| Crystal | System | Method | Remark | min. Zr-O bond distance [Å] | max. Zr-O bond distance [Å] | Closest Zr–F contact distance to the adsorbate [Å] | Maximum bond length r_max(Zr–F_ads) [Å] |
|---|---|---|---|---|---|---|---|
| clean (-111) face of ZrO2 in the monoclinic phase | surface Zr atom (bonded to 5 O, and to 2 F of the adsorbate; 0.8 Å below the adsorbate-free surface's top heavy atom) beside reacted ClF3 (split into ClF (on O and Zr) and 2 × F (on Zr)), at a coverage of 0.75/nm² | r2SCAN+rVV10 | other products may be lower | 2.10 | 2.31 | 1.95 | 2.24 |